Calculated properties

At the GGA-PBEsol level, polar orthorhombic (Pca21) Hf0.5Zr0.5O2 with Y on 6.25% of the cation sites, Ce on 3.12% of the cation sites and compensating vacancies on 1.56% of the O sites (stress-free, one quasi-random Zr15Hf14Y2CeO63 cell, uniform polarization reversal with oxygen crossing the cation planes, through Pbcm) (remark: not checked against measurements) shows a polarisation switching barrier of 146.7 meV per formula unit, a ΔE(reversed − initial), same dopant site occupancy of 14.6 meV per formula unit and a Psp (half the switching charge along c) of 68.0 μC cm⁻².